Computed values

r2SCAN+rVV10 gives the reaction Cr(CO)6 → Cr(CO)5* + CO (neutral ligand's displacement) on β-Si₃N₄(0001) bearing 6.0 NH₂ groups and 6.0 NH groups per nm² (surface cell area 1.50 nm²) a Cr-N distance at the transition state (a bond that the reaction forms) of 3.05 Å, a Cr-C distance at the transition state (a bond that the reaction breaks) of 2.81 Å and a lower bound on the transition state's imaginary frequency of 133 cm-1.